First-principles data

FrPaCl6 (R-3m)
functional: r²SCAN+rVV10
electron density of states mass: 32 m_e
effective density of conduction states at 300 K: 4.6e+21 per cm³
distance to the next conduction band: 0.27 eV
hole mass: 2.9 m_e
hole density of states mass: 6.7 m_e
effective density of valence states at 300 K: 4.4e+20 per cm³

NdCu4Ag (F-43m)
functional: r2SCAN
absorption of a small sphere in water (400 to 700 nm): 19 μm²/μm³
absorption of a small sphere in water (700 to 1350 nm): 7.3 μm²/μm³

Ho3Tm5N8 (R-3m, rhombohedral)
functional: r2SCAN
formation energy: -2.1 eV/atom

Sr3AsP (P21/c, monoclinic)
functional: r²SCAN+rVV10 shifted to the HSE06 gap
refractive index at long wavelengths: 2.77
electronic permittivity: 7.68
refractive index at 589 nm: 3.50
birefringence at long wavelengths: 0.039
birefringence at 589 nm: 0.196
onset of direct absorption at 1 per μm: 1.47 eV